Simulation summary

When the (11-20) face of MnCdSSe [R3m] (5.7 Å thin film) is calculated with DFT-PBEsol (remark: not the ground state), the average nearest-neighbor distance is 2.506 Å, the separation of the film's two opposite outermost atomic planes is 4.060 Å and the smallest interatomic separation is 2.384 Å.

When the (10-10) face of ZrTi intermetallic [P-3m1] (5.3 Å thin film) is calculated with DFT-PBEsol, the average nearest-neighbor distance is 2.713 Å, the separation of the film's two opposite outermost atomic planes is 2.961 Å and the smallest interatomic separation is 2.623 Å.

We ran DFT (LDA) on the (010) face of gallium aluminum arsenide Ga$_{4}$AlAs$_{5}$ [Cm] (4.0 Å thin film) and found that its average nearest-neighbor distance is 2.383 Å, its separation of the film's two opposite outermost atomic planes is 2.517 Å and its smallest interatomic separation is 2.380 Å.

When an isolated sheet of hafnium titanium sulfide Hf$_{2}$TiS$_{6}$ [C2/m] (2L) is calculated with PBE+D3(BJ), the average nearest-neighbor distance is 2.473 Å, the vertical distance between the top and bottom atoms is 8.707 Å and the avg. interlayer spacing is 5.721 Å.

We ran DFT-PBEsol on the (100) surface of NbW [Cmmm] (6.4 Å film) and found that its average nearest-neighbor distance is 2.642 Å, its separation of the film's two opposite outermost atomic planes is 4.756 Å and its smallest interatomic separation is 2.608 Å.

When the (111) face of Ta [Im-3m] (10.5 Å thin film) is calculated with DFT-PBE, the average nearest-neighbor distance is 2.748 Å, the separation of the film's two opposite outermost atomic planes is 8.969 Å and the smallest interatomic separation is 2.634 Å.

We ran DFT-PBEsol on the (001) face of rock-salt GaN (10.6 Å thin film) and found that its average nearest-neighbor distance is 2.094 Å, its separation of the film's two opposite outermost atomic planes is 8.467 Å and its smallest interatomic separation is 2.070 Å.

When the (11-20) face of Al$_{2}$CS [R3m] (6.9 Å thin film) is calculated with DFT-PBE, the average nearest-neighbor distance is 2.003 Å, the separation of the film's two opposite outermost atomic planes is 5.608 Å and the smallest interatomic separation is 1.849 Å.